First-principles data

Crystal, Case, Method, Remark, Spin-up minus spin-down s-electron count in the atomic PAW sphere [electrons], Atomic p spin population (PAW sphere) [electrons]
amorphous InGaZnO4 of low density (5.53 g/cm³), "O atom (neighbours Ga at 1.88 Å (which has 4 O), Zn at 1.89 Å (3 O), Zn at 2.07 Å (5 O); 2.48 Å from the defect) with the most spin in its sphere at interstitial H (charge 0; as H on metal; nearest metals Zn at 1.7 Å, Zn at 1.8 Å, Ga at 3.1 Å, Zn at 3.4 Å and Ga at 3.6 Å)", HSE06 on r2SCAN geometries, a learned potential made the glass; the structure isn't a minimum in HSE06; this form is never the stable one in HSE06, 0.006, 0.262